Computed values

HSE12s predicts that the (3 1 1) surface plane of BaBi3 [Pm-3m] (film thickness 6.1 Å) has a density of states within about 0.2 eV of the Fermi level of 0.335 states/eV per atom.

DFT (r2SCAN) gives substitutional Lu on the Y site in YZnGa2 [P4/mmm] (substitution level 1/8) a density of states within about 0.4 eV of the Fermi level of 0.313 states/eV per atom.